First-principles data

Substitutional P on the N site in β-Si₃N₄ (Wyckoff site 6h, x = 0.33, y = 0.3, z = 0.25) was studied in r2SCAN with HSE06 band edges (remark: further charges may be stable), where its ε(+/2+) − E_v equals 0.03 eV, its E_c − ε(+/2+) equals 5.74 eV, its ε(0/+) − E_v equals 0.95 eV, its E_c − ε(0/+) equals 4.81 eV, its ε(2−/0) − E_v equals 5.09 eV and its E_c − ε(2−/0) equals 0.68 eV.
A Cs antisite on the Cd site in CsCdP₃O₉ (Pnma) (at the chemical potential limit most favorable to the defect) was studied in r2SCAN with HSE06 band edges (remark: further charges may be stable), where its formation energy at the VBM for charge state 0 equals 2.74 eV and its formation energy at the VBM for charge state -1 equals 4.59 eV.